formula, symmetry, case, method, result
LaPt2Si2, P4/nmm, (103) surface, r²SCAN, vacuum work function 3.90 eV
orthorhombic LiLa3Ga10, No. 47, -, r²SCAN+rVV10, particle elongation (Gibbs–Wulff construction) 1.08; flatness of the Wulff construction 1.048; proportion of the equilibrium particle surface occupied by the dominant facet type 53 %; Wulff-averaged surface energy 1.15 J/m²; E_f of a 5 nm nanoparticle -0.427 eV per atom; equilibrium morphology sphericity 0.94
orthorhombic ruthenium dinitride, No. 58, -, r²SCAN, average energy of a set of vacancies 1.60 eV
tetragonal Hg3BeSe4, No. 121, -, "HSE06 with spin-orbit coupling where it matters, averaged at 300 K, over all directions", average hole effective mass (HSE06) 0.60 mₑ
SrLaGa4, P6/mmm, interstitial Be, r²SCAN, binding energy for single-Be insertion -1.43 eV; volume change on inserting one Be atom 7.4 Å^3; change in total magnetic moment of the cell on adding one Be atom 0.00 μ_B
monoclinic In7GaV8O28, No. 5, -, r²SCAN+U, average volume per atom 13.1 A^3/atom
alpha-cobalt metavanadate, -, (111) facet, r²SCAN+U+rVV10, surface energy 0.96 J/m²
NaInSi2O6, C2/c, (11-1) surface, r²SCAN, surface energy 0.94 J/m²
tetragonal VBO4, No. 82, (100) facet, r²SCAN+rVV10, IP 8.97 eV
monoclinic Ca3V4O13, No. 15, -, HSE06, calculated minimum direct band gap 4.55 eV
trigonal BaMg2Bi2, No. 164, -, r²SCAN, magnetization M 0.00 μB/atom
tetragonal Ga2GeTe, No. 122, (110) facet, r²SCAN, IP 4.81 eV
monoclinic AgMgGaTe3, No. 8, (010) facet, r²SCAN+rVV10, semi-local DFT electron affinity (EA) 4.41 eV; ionisation potential from a semi-local functional 5.00 eV
rhombohedral K3SbSeS3, No. 161, (01-12) facet, r²SCAN, surface energy 0.30 J/m²
monoclinic YHf5N6, No. 12, -, r²SCAN, K0 261 GPa
rhombohedral Ge2Te3, No. 166, -, r²SCAN+rVV10, volumetric mass density 6.34 g/cc; formation energy with respect to competing phases 47 meV/atom; cohesive energy of the solid 3.12 eV per atom; DOS(EF) 0.53 per eV per atom